{"compound": "Sb2Se3", "space_group": "P-3m1, trigonal", "method": "r2SCANh", "net spin moment [μB per atom]": 0.00}
{"compound": "LaMnSbN", "space_group": "P4/nmm", "method": "r2SCAN+rVV10", "highest magnetic moment on any atom [μ_B]": 3.98, "volume magnetization μ0M [T]": 0.00, "spin polarization ratio at the Fermi energy (absolute value) [%]": 0.0, "E(lowest non-FM order) − E(FM) [meV per magnetic atom]": -104}